{"compound": "YbAs", "space_group": "Fm-3m", "method": "BEEF-vdW", "isotropic modulus of rigidity [GPa]": 25.7, "Young's modulus of a randomly oriented polycrystal [GPa]": 66.1, "ν_iso": 0.286, "C11 [GPa]": 128, "C12 [GPa]": 13.6, "C13 [GPa]": 13.6, "measured": "C11 250.5 GPa (NaCl structure, single crystal, Brillouin scattering), C12 147.8 GPa (NaCl structure, single crystal, Brillouin scattering)"}
{"compound": "Na1 O6 Si2 V1", "space_group": "No. 15", "method": "r2SCAN+U", "isotropic modulus of rigidity [GPa]": 75.2, "Young's modulus of a randomly oriented polycrystal [GPa]": 188, "ν_iso": 0.251, "C11 [GPa]": 228, "C12 [GPa]": 93.1, "C13 [GPa]": 54.8}